Calculated properties

At the HSE06 (relaxed in HSE06) + transition-state theory with r2SCAN prefactors level, interstitial H in amorphous In-Ga-Zn oxide (In:Ga:Zn = 1:2:1) (171-atom sample no. 6) (remark: a learned potential made the glass; the activation energy is too high, to judge by measurements) shows a lg(D / cm² s⁻¹) at 100 °C for q = +1 of -17.8, a lg(D / cm² s⁻¹) at 200 °C for q = +1 of -14.4, a lg(D / cm² s⁻¹) at 300 °C for q = +1 of -12.2 and a lg(D / cm² s⁻¹) at 400 °C for q = +1 of -10.6.